| Formula | Symmetry | Theory | Remark | Highest zone-center phonon [cm-1] |
|---|---|---|---|---|
| BaVSbO6 | P-31c | r²SCAN | without LO-TO splitting | 698 |